Computed values

| Formula | Symmetry | System | Theory | Theoretical E_g^dir [eV] |
|---|---|---|---|---|
| BaMg2O3 | Immm | at 8 GPa | WC | 3.539 |